crystal & space group & case & functional & remark & result \\
\hline
Co6FeMnB4 & Amm2, no. 38 & - & DFT (PBEsol) & - & bulk modulus B 265 GPa \\
Cl3F & Cmc21, no. 36 & under 8 GPa pressure & DFT-LDA & - & cell volume per atom 16.0 Å³ per atom \\
ZrHfY4N6 & C2/m, no. 12 & -3.6% isotropic strain within the (001) plane & r²SCAN+SOC & - & density of states N(E) averaged over approximately E_F ± 0.4 eV 0.181 states/eV per atom; E(ε) − E(0) 51.66 meV/atom; average in-plane stress (tensile positive) -17.90 GPa \\
D022 niobium trialuminide & I4/mmm, no. 139 & - & HSE06 hybrid DFT & - & cell volume per atom 15.7 Å³ per atom \\
Li4OBr2 & I4/mmm, no. 139 & +1.5% axial strain in the [110] direction & PET-MAD-S 1.6 (machine-learned potential) & without LO-TO splitting & highest phonon wavenumber at q = 0 (without LO–TO splitting) 538 cm^-1 \\
ordered NbGa0.5Al1.5 & R-3m, no. 166 & under 3 GPa pressure & MACE-MPA-0 (machine-learned potential) & - & softest optical mode frequency at q = 0 (negative if unstable) 85.21 cm^-1 \\
GdTeCl & P4/nmm, no. 129 & - & rMS-RPBEl & - & cell volume per atom 26.4 Å³ per atom \\
NiCuSb & P4/nmm, no. 129 & - & DFT (PBEsol) & - & bulk modulus B 124 GPa \\